Relaxed structures from a DFT study of O on N's site at the threading edge (a-type) dislocation in GaN (P63mc)

They can include metastable forms and reference structures, such as a clean host or a free molecule. Learned potentials proposed many of the starting structures, and made any amorphous part.

The defect in the dipole's cell (Ga340N339O, net moment 1 μB), relaxed in r2SCAN:
680
Lattice="27.1075 0 -0.0001 1.6682 27.6389 -0.0003 0 0 10.3674" pbc="T T T"
Ga 19.439 0.162 0.004
Ga 22.793 0.167 0.002
Ga 16.049 0.329 0.005
Ga 26.212 0.353 0.006
Ga 2.516 0.543 0.006
Ga 12.652 0.538 0.005
Ga 5.911 0.701 0.005
Ga 9.269 0.702 0.005
Ga 17.817 2.94 0.002
Ga 21.127 2.883 0.002
Ga 24.446 2.933 0.002
Ga 0.716 3.089 0.003
Ga 14.46 3.099 0.001
Ga 4.136 3.289 0.003
Ga 11.053 3.311 0.001
Ga 7.598 3.468 0.004
Ga 19.52 5.634 0
Ga 22.766 5.623 0
Ga 18.04 8.44 0.001
Ga 21.162 8.38 0.001
Ga 24.293 8.404 0.002
Ga 27.402 8.516 0.002
Ga 14.956 8.577 0
Ga 3.332 8.722 0.002
Ga 19.645 11.193 0.001
Ga 22.71 11.162 0.002
Ga 25.767 11.247 0.002
Ga 16.613 11.329 0
Ga 1.669 11.443 0
Ga 21.186 13.943 -0.001
Ga 24.22 13.978 0.001
Ga 27.221 14.169 0
Ga 3.083 14.438 0
Ga 12.217 14.505 -0.001
Ga 6.112 14.608 -0.001
Ga 1.536 17.153 0.001
Ga 13.77 17.239 0.001
Ga 4.57 17.33 0.003
Ga 7.647 17.402 0.002
Ga 10.726 17.369 0.002
Ga 27.004 19.864 0.001
Ga 2.96 20.045 0.004
Ga 15.402 19.972 0.001
Ga 6.073 20.147 0.004
Ga 12.322 20.105 0.003
Ga 9.204 20.167 0.003
Ga 17.297 22.637 -0.001
Ga 28.241 22.697 -0.001
Ga 4.381 22.841 0.003
Ga 14.065 22.799 0
Ga 7.616 22.909 0.003
Ga 10.841 22.895 0.002
Ga 22.783 24.989 0.006
Ga 19.298 25.173 0.005
Ga 26.284 25.251 0.008
Ga 2.583 25.449 0.006
Ga 15.896 25.414 0.002
Ga 5.936 25.591 0.004
Ga 9.247 25.638 0.004
Ga 12.553 25.575 0.003
Ga 21.284 19.57 0.081
N 27.406 8.524 1.949
N 14.95 8.592 1.948
N 3.337 8.74 1.942
N 11.935 8.806 1.937
N 6.163 9.148 1.894
N 9.12 9.192 1.888
N 19.649 11.204 1.942
N 22.709 11.171 1.942
N 16.619 11.347 1.943
N 25.76 11.258 1.942
N 1.658 11.462 1.941
N 13.628 11.551 1.94
N 4.59 11.775 1.927
N 10.695 11.827 1.924
N 7.637 11.922 1.92
N 21.189 13.954 1.932
N 24.216 13.986 1.933
N 18.188 14.099 1.937
N 27.207 14.186 1.938
N 15.207 14.31 1.94
N 3.063 14.461 1.937
N 12.231 14.528 1.936
N 6.102 14.625 1.935
N 9.184 14.645 1.934
N 22.703 16.691 1.914
N 19.735 16.83 1.926
N 25.672 16.887 1.931
N 16.773 17.069 1.938
N 1.525 17.173 1.941
N 4.562 17.345 1.942
N 13.778 17.26 1.941
N 7.645 17.413 1.942
N 10.73 17.383 1.942
N 24.115 19.538 1.899
N 18.405 19.809 1.925
N 27.02 19.878 1.941
N 15.397 19.988 1.943
N 2.965 20.055 1.946
N 12.321 20.114 1.947
N 6.074 20.151 1.948
N 9.204 20.171 1.948
O 20.373 22.53 1.889
N 24.983 22.473 1.95
N 19.441 0.14 1.975
N 22.786 0.135 1.974
N 16.046 0.309 1.97
N 26.207 0.314 1.969
N 2.513 0.508 1.969
N 12.653 0.509 1.969
N 5.91 0.679 1.973
N 9.268 0.682 1.974
N 17.818 2.919 1.967
N 21.127 2.865 1.966
N 24.442 2.905 1.967
N 0.715 3.055 1.967
N 14.458 3.074 1.967
N 4.135 3.254 1.972
N 11.053 3.278 1.971
N 7.597 3.458 1.985
N 19.519 5.625 1.96
N 22.767 5.612 1.96
N 16.258 5.715 1.962
N 26.038 5.68 1.962
N 2.26 5.838 1.966
N 12.944 5.884 1.965
N 5.68 6.109 1.977
N 9.53 6.16 1.975
N 18.038 8.448 1.95
N 21.162 8.383 1.951
N 24.294 8.408 1.951
N 21.303 19.617 1.955
N 17.292 22.629 1.957
N 28.251 22.69 1.954
N 4.383 22.831 1.956
N 14.061 22.794 1.956
N 7.615 22.9 1.957
N 10.839 22.888 1.957
N 22.761 24.952 1.986
N 19.284 25.189 1.973
N 26.279 25.211 1.973
N 2.583 25.418 1.965
N 15.894 25.39 1.965
N 5.934 25.569 1.965
N 9.246 25.621 1.966
N 12.552 25.557 1.965
Ga 19.463 2.002 2.596
Ga 22.786 1.998 2.595
Ga 16.102 2.151 2.596
Ga 26.164 2.152 2.597
Ga 2.464 2.343 2.6
Ga 12.713 2.349 2.599
Ga 5.896 2.533 2.603
Ga 9.296 2.54 2.602
Ga 21.139 4.713 2.595
Ga 17.867 4.767 2.594
Ga 24.415 4.752 2.595
Ga 0.631 4.889 2.596
Ga 14.559 4.912 2.594
Ga 4.024 5.086 2.602
Ga 11.174 5.116 2.599
Ga 7.588 5.319 2.639
Ga 19.58 7.469 2.595
Ga 22.736 7.455 2.595
Ga 25.889 7.52 2.596
Ga 16.443 7.557 2.595
Ga 1.904 7.66 2.598
Ga 13.349 7.707 2.595
Ga 4.935 7.871 2.599
Ga 10.346 7.915 2.595
Ga 21.17 10.22 2.594
Ga 24.259 10.244 2.595
Ga 18.093 10.287 2.594
Ga 15.056 10.435 2.593
Ga 27.325 10.362 2.595
Ga 3.229 10.578 2.593
Ga 12.063 10.644 2.59
Ga 6.148 10.941 2.591
Ga 9.146 10.976 2.589
Ga 19.652 13.033 2.59
Ga 22.71 12.996 2.591
Ga 25.763 13.086 2.592
Ga 16.638 13.187 2.59
Ga 1.66 13.298 2.592
Ga 13.652 13.393 2.589
Ga 4.624 13.586 2.593
Ga 10.679 13.635 2.592
Ga 7.648 13.718 2.592
Ga 21.185 15.767 2.583
Ga 24.232 15.799 2.585
Ga 18.192 15.933 2.582
Ga 27.229 16.013 2.591
Ga 15.218 16.152 2.589
Ga 3.09 16.286 2.593
Ga 6.12 16.441 2.594
Ga 12.223 16.352 2.592
Ga 9.181 16.461 2.593
Ga 22.659 18.493 2.553
Ga 19.814 18.671 2.556
Ga 25.658 18.692 2.594
Ga 16.848 18.907 2.588
Ga 1.493 19.005 2.594
Ga 13.824 19.093 2.591
Ga 4.545 19.171 2.594
Ga 7.644 19.239 2.594
Ga 10.749 19.21 2.593
Ga 18.822 21.586 2.564
Ga 26.728 21.687 2.593
Ga 15.623 21.811 2.583
Ga 2.808 21.878 2.592
Ga 12.423 21.943 2.59
Ga 6.018 21.98 2.592
Ga 9.224 22.002 2.592
Ga 20.931 24.233 2.575
Ga 24.618 24.271 2.607
Ga 17.522 24.448 2.589
Ga 28.048 24.506 2.595
Ga 14.179 24.625 2.591
Ga 4.296 24.66 2.594
Ga 7.601 24.735 2.594
Ga 10.883 24.723 2.593
Ga 22.775 26.864 2.596
Ga 19.367 27.029 2.591
Ga 26.209 27.048 2.598
Ga 2.519 27.248 2.597
Ga 15.97 27.224 2.595
Ga 5.912 27.409 2.597
Ga 12.594 27.399 2.596
Ga 9.257 27.466 2.597
Ga 7.654 8.438 2.72
Ga 23.792 21.194 2.706
N 16.452 7.55 4.54
N 19.583 7.466 4.543
N 22.735 7.455 4.543
N 25.884 7.519 4.541
N 1.889 7.652 4.537
N 13.371 7.692 4.534
N 4.905 7.847 4.527
N 10.386 7.886 4.523
N 7.661 8.145 4.514
N 21.17 10.208 4.537
N 24.264 10.231 4.537
N 18.088 10.27 4.536
N 27.335 10.345 4.535
N 15.05 10.413 4.535
N 3.241 10.559 4.532
N 12.057 10.623 4.529
N 6.166 10.896 4.509
N 9.135 10.934 4.505
N 19.642 13.01 4.529
N 22.716 12.977 4.529
N 25.782 13.065 4.53
N 16.62 13.16 4.531
N 1.68 13.278 4.532
N 13.636 13.369 4.532
N 4.643 13.562 4.525
N 10.666 13.611 4.523
N 7.651 13.697 4.52
N 21.181 15.734 4.517
N 24.258 15.767 4.517
N 18.165 15.894 4.52
N 27.244 15.999 4.529
N 15.204 16.129 4.532
N 3.105 16.267 4.532
N 12.211 16.333 4.532
N 6.127 16.426 4.531
N 9.178 16.446 4.531
N 22.719 18.419 4.473
N 19.753 18.59 4.488
N 25.639 18.697 4.522
N 16.85 18.89 4.531
N 1.488 18.991 4.537
N 13.824 19.079 4.537
N 4.545 19.162 4.539
N 7.644 19.232 4.539
N 10.747 19.201 4.539
N 23.547 21.307 4.536
N 18.887 21.596 4.517
N 15.642 21.809 4.545
N 2.797 21.882 4.549
N 12.431 21.945 4.548
N 6.015 21.985 4.548
N 9.225 22.005 4.548
N 20.971 24.214 4.535
N 19.462 2.022 4.561
N 22.79 2.022 4.561
N 16.104 2.177 4.559
N 26.166 2.184 4.558
N 2.465 2.377 4.562
N 12.714 2.377 4.562
N 5.897 2.557 4.572
N 9.296 2.561 4.572
N 21.14 4.725 4.553
N 17.87 4.78 4.553
N 24.415 4.769 4.553
N 0.627 4.913 4.554
N 14.566 4.93 4.554
N 4.021 5.113 4.564
N 11.18 5.139 4.563
N 7.594 5.328 4.596
N 26.684 21.696 4.551
N 24.61 24.31 4.571
N 17.536 24.467 4.56
N 28.041 24.53 4.559
N 14.184 24.641 4.556
N 4.293 24.68 4.556
N 10.885 24.737 4.555
N 7.601 24.751 4.555
N 22.778 26.886 4.571
N 19.373 27.054 4.561
N 26.211 27.085 4.562
N 2.52 27.281 4.56
N 15.972 27.252 4.561
N 5.914 27.435 4.562
N 12.593 27.422 4.562
N 9.257 27.486 4.562
Ga 19.441 0.172 5.19
Ga 22.796 0.172 5.189
Ga 16.042 0.343 5.192
Ga 26.211 0.352 5.19
Ga 2.516 0.543 5.19
Ga 12.651 0.539 5.189
Ga 5.911 0.7 5.189
Ga 9.269 0.702 5.189
Ga 17.816 2.943 5.186
Ga 21.128 2.886 5.186
Ga 24.447 2.934 5.186
Ga 0.716 3.088 5.187
Ga 14.458 3.103 5.186
Ga 4.136 3.289 5.187
Ga 11.053 3.311 5.185
Ga 7.598 3.468 5.188
Ga 19.52 5.635 5.183
Ga 22.766 5.624 5.184
Ga 16.262 5.725 5.181
Ga 26.035 5.694 5.182
Ga 2.254 5.853 5.179
Ga 12.951 5.895 5.175
Ga 5.683 6.135 5.175
Ga 9.526 6.191 5.171
Ga 18.04 8.439 5.185
Ga 21.162 8.379 5.185
Ga 24.293 8.403 5.185
Ga 27.403 8.514 5.186
Ga 14.955 8.576 5.184
Ga 3.332 8.722 5.185
Ga 11.946 8.784 5.182
Ga 6.2 9.093 5.165
Ga 9.095 9.137 5.16
Ga 19.644 11.188 5.185
Ga 22.711 11.158 5.186
Ga 25.77 11.242 5.186
Ga 16.611 11.326 5.184
Ga 1.67 11.443 5.184
Ga 13.62 11.528 5.181
Ga 4.613 11.747 5.179
Ga 10.678 11.799 5.178
Ga 7.641 11.898 5.177
Ga 21.186 13.93 5.184
Ga 24.228 13.962 5.186
Ga 18.173 14.07 5.183
Ga 27.222 14.169 5.184
Ga 15.194 14.286 5.181
Ga 3.084 14.439 5.184
Ga 12.216 14.505 5.183
Ga 6.113 14.609 5.183
Ga 9.18 14.629 5.182
Ga 22.716 16.645 5.185
Ga 19.715 16.77 5.184
Ga 25.676 16.88 5.182
Ga 16.766 17.043 5.181
Ga 1.537 17.153 5.185
Ga 13.77 17.24 5.185
Ga 4.571 17.331 5.187
Ga 7.647 17.402 5.186
Ga 10.726 17.369 5.186
Ga 24.058 19.574 5.169
Ga 18.436 19.772 5.192
Ga 27.001 19.864 5.186
Ga 2.958 20.046 5.188
Ga 15.408 19.97 5.188
Ga 6.073 20.147 5.188
Ga 12.325 20.105 5.187
Ga 9.205 20.167 5.187
Ga 24.923 22.466 5.172
Ga 17.303 22.633 5.191
Ga 28.232 22.695 5.182
Ga 4.378 22.84 5.186
Ga 14.072 22.799 5.187
Ga 7.616 22.909 5.187
Ga 10.844 22.894 5.186
Ga 22.793 25.008 5.201
Ga 19.273 25.231 5.207
Ga 26.282 25.249 5.193
Ga 2.582 25.447 5.189
Ga 15.893 25.414 5.191
Ga 5.935 25.59 5.188
Ga 9.247 25.637 5.188
Ga 12.554 25.574 5.187
Ga 21.288 19.25 5.311
Ga 20.403 22.539 5.305
N 19.519 5.626 7.144
N 22.767 5.613 7.144
N 16.257 5.716 7.146
N 26.038 5.681 7.146
N 2.26 5.838 7.15
N 12.944 5.885 7.149
N 18.038 8.448 7.134
N 21.162 8.384 7.135
N 24.294 8.408 7.135
N 27.406 8.525 7.133
N 14.949 8.592 7.132
N 3.337 8.741 7.125
N 11.935 8.806 7.121
N 6.163 9.148 7.078
N 9.12 9.192 7.072
N 19.649 11.204 7.126
N 22.709 11.171 7.126
N 16.619 11.346 7.127
N 25.761 11.258 7.127
N 1.658 11.462 7.125
N 13.627 11.55 7.123
N 4.59 11.775 7.11
N 10.694 11.827 7.107
N 7.637 11.922 7.104
N 21.189 13.952 7.116
N 24.217 13.984 7.118
N 18.186 14.096 7.121
N 27.206 14.187 7.122
N 15.207 14.309 7.123
N 3.062 14.461 7.121
N 12.23 14.528 7.12
N 6.102 14.625 7.118
N 9.184 14.645 7.118
N 22.707 16.688 7.104
N 19.728 16.822 7.112
N 25.669 16.89 7.113
N 16.772 17.066 7.121
N 1.524 17.174 7.125
N 4.562 17.345 7.126
N 13.777 17.26 7.125
N 7.644 17.413 7.126
N 10.73 17.383 7.126
N 21.293 19.546 7.099
N 24.101 19.546 7.084
N 18.404 19.809 7.114
N 27.017 19.88 7.125
N 15.394 19.988 7.126
N 2.964 20.055 7.13
N 12.32 20.114 7.131
N 6.073 20.151 7.132
N 9.203 20.171 7.132
N 20.484 22.456 7.127
N 24.983 22.479 7.126
N 17.293 22.621 7.136
N 28.249 22.69 7.136
N 4.383 22.831 7.14
N 14.062 22.793 7.139
N 7.615 22.9 7.14
N 10.839 22.888 7.14
N 2.583 25.418 7.149
N 5.934 25.569 7.149
N 9.246 25.621 7.149
N 12.552 25.556 7.149
N 19.442 0.145 7.159
N 22.789 0.14 7.159
N 16.045 0.314 7.155
N 26.208 0.316 7.153
N 2.514 0.509 7.152
N 12.652 0.509 7.153
N 5.91 0.679 7.157
N 9.268 0.682 7.157
N 17.818 2.921 7.151
N 21.127 2.867 7.15
N 24.443 2.907 7.151
N 0.715 3.056 7.151
N 14.457 3.076 7.151
N 4.135 3.254 7.155
N 11.052 3.278 7.155
N 7.597 3.458 7.169
N 5.68 6.109 7.161
N 9.53 6.16 7.159
N 22.778 24.967 7.175
N 19.287 25.201 7.166
N 26.283 25.214 7.157
N 15.894 25.389 7.15
Ga 19.464 2.003 7.78
Ga 22.787 2.001 7.78
Ga 16.102 2.153 7.781
Ga 26.164 2.153 7.781
Ga 2.464 2.344 7.784
Ga 12.713 2.349 7.782
Ga 5.896 2.533 7.787
Ga 9.297 2.54 7.786
Ga 21.139 4.713 7.779
Ga 17.867 4.768 7.778
Ga 24.415 4.753 7.779
Ga 0.631 4.889 7.78
Ga 14.558 4.913 7.778
Ga 4.024 5.086 7.786
Ga 11.174 5.116 7.783
Ga 7.588 5.319 7.823
Ga 19.58 7.469 7.779
Ga 22.736 7.456 7.779
Ga 25.89 7.52 7.78
Ga 16.443 7.557 7.779
Ga 1.905 7.66 7.782
Ga 13.348 7.707 7.779
Ga 4.935 7.871 7.782
Ga 10.346 7.915 7.778
Ga 21.17 10.22 7.779
Ga 24.259 10.244 7.779
Ga 18.093 10.287 7.779
Ga 15.056 10.435 7.777
Ga 27.326 10.362 7.78
Ga 3.229 10.578 7.776
Ga 12.063 10.644 7.773
Ga 6.148 10.941 7.775
Ga 9.146 10.975 7.772
Ga 19.652 13.032 7.776
Ga 22.71 12.996 7.776
Ga 25.764 13.086 7.777
Ga 16.636 13.185 7.775
Ga 1.66 13.299 7.775
Ga 13.651 13.393 7.773
Ga 4.624 13.587 7.777
Ga 10.679 13.635 7.776
Ga 7.648 13.718 7.776
Ga 21.183 15.766 7.77
Ga 24.234 15.796 7.777
Ga 18.187 15.929 7.774
Ga 27.227 16.016 7.775
Ga 15.217 16.151 7.773
Ga 3.089 16.287 7.777
Ga 6.119 16.441 7.778
Ga 12.222 16.352 7.776
Ga 9.181 16.461 7.777
Ga 22.668 18.488 7.777
Ga 19.794 18.664 7.774
Ga 25.652 18.698 7.773
Ga 16.846 18.908 7.769
Ga 1.49 19.006 7.778
Ga 13.823 19.093 7.776
Ga 4.544 19.171 7.778
Ga 7.643 19.239 7.777
Ga 10.748 19.21 7.777
Ga 18.878 21.599 7.758
Ga 26.724 21.69 7.776
Ga 15.63 21.811 7.769
Ga 2.807 21.878 7.774
Ga 12.424 21.943 7.773
Ga 6.018 21.98 7.776
Ga 9.223 22.002 7.776
Ga 20.952 24.163 7.798
Ga 24.617 24.278 7.788
Ga 17.531 24.441 7.77
Ga 28.049 24.507 7.779
Ga 14.18 24.624 7.775
Ga 4.296 24.66 7.777
Ga 7.601 24.735 7.777
Ga 10.883 24.723 7.777
Ga 22.776 26.864 7.78
Ga 19.37 27.027 7.784
Ga 26.21 27.051 7.781
Ga 2.52 27.248 7.781
Ga 15.972 27.223 7.78
Ga 5.912 27.409 7.78
Ga 12.594 27.399 7.779
Ga 9.257 27.466 7.78
Ga 7.654 8.438 7.904
Ga 23.778 21.214 7.878
N 19.462 2.017 9.746
N 22.789 2.02 9.745
N 16.106 2.169 9.744
N 26.166 2.185 9.742
N 2.465 2.378 9.746
N 12.714 2.377 9.746
N 21.139 4.723 9.737
N 17.87 4.778 9.737
N 24.414 4.769 9.737
N 0.627 4.913 9.738
N 14.567 4.928 9.738
N 4.021 5.114 9.748
N 11.181 5.139 9.746
N 16.453 7.55 9.724
N 19.583 7.466 9.727
N 22.734 7.455 9.727
N 25.883 7.519 9.725
N 1.888 7.653 9.72
N 13.372 7.692 9.718
N 4.905 7.847 9.711
N 10.386 7.886 9.706
N 7.661 8.145 9.697
N 21.17 10.21 9.721
N 24.263 10.234 9.721
N 18.089 10.272 9.72
N 27.332 10.348 9.72
N 15.052 10.415 9.719
N 3.241 10.559 9.715
N 12.057 10.622 9.713
N 6.166 10.896 9.693
N 9.135 10.934 9.689
N 19.645 13.015 9.713
N 22.714 12.983 9.713
N 25.775 13.073 9.715
N 16.625 13.165 9.716
N 1.679 13.278 9.716
N 13.636 13.368 9.716
N 4.642 13.561 9.709
N 10.666 13.611 9.707
N 7.651 13.697 9.703
N 21.18 15.745 9.7
N 24.238 15.79 9.707
N 18.18 15.909 9.711
N 27.241 15.998 9.713
N 15.204 16.126 9.716
N 3.104 16.267 9.716
N 12.211 16.332 9.716
N 6.126 16.426 9.715
N 9.178 16.446 9.714
N 22.667 18.483 9.69
N 19.779 18.63 9.699
N 25.644 18.692 9.701
N 16.834 18.88 9.711
N 1.49 18.991 9.721
N 13.818 19.077 9.721
N 4.545 19.162 9.723
N 7.643 19.231 9.723
N 10.745 19.201 9.723
N 23.606 21.309 9.713
N 18.807 21.593 9.725
N 26.7 21.697 9.735
N 15.625 21.811 9.732
N 2.802 21.882 9.732
N 12.424 21.945 9.731
N 6.016 21.985 9.732
N 9.223 22.005 9.732
N 17.532 24.468 9.742
N 28.043 24.531 9.744
N 14.183 24.642 9.74
N 4.294 24.68 9.74
N 10.884 24.738 9.739
N 7.601 24.751 9.739
N 26.212 27.086 9.746
N 2.52 27.282 9.744
N 15.972 27.252 9.744
N 5.914 27.436 9.746
N 12.593 27.423 9.746
N 9.257 27.487 9.746
N 5.897 2.557 9.755
N 9.296 2.561 9.755
N 7.594 5.328 9.78
N 20.982 24.151 9.781
N 24.617 24.311 9.756
N 22.777 26.877 9.757
N 19.38 27.028 9.753
Ga 6.2 9.093 10.349
Ga 9.095 9.137 10.344
Ga 20.582 22.273 10.348
Ga 16.262 5.725 10.364
Ga 26.035 5.695 10.366
Ga 2.254 5.853 10.363
Ga 12.952 5.893 10.359
Ga 5.683 6.135 10.359
Ga 9.526 6.191 10.355
Ga 11.947 8.783 10.366
Ga 13.621 11.527 10.365
Ga 4.613 11.747 10.363
Ga 10.678 11.798 10.361
Ga 7.641 11.898 10.36
Ga 18.179 14.082 10.366
Ga 15.194 14.285 10.365
Ga 9.18 14.629 10.366
Ga 22.691 16.7 10.363
Ga 19.736 16.818 10.363
Ga 25.673 16.879 10.366
Ga 16.766 17.041 10.364
Ga 24.07 19.571 10.35
Ga 18.413 19.774 10.356
Ga 24.951 22.473 10.359
